DFT results

Crystal; Symmetry; Case; Method; Minimum O-Ta distance [angstrom]; Minimum O-N distance [angstrom]; Distance between the O atom and the closest N site of the perfect lattice [angstrom]
tetragonal Ta4N5; I4/m, No. 87; O in an interstitial position, lowest-energy site, O coordinated by 3 Ta and 4 N; DFT-r2SCAN; 2.02; 2.15; 1.70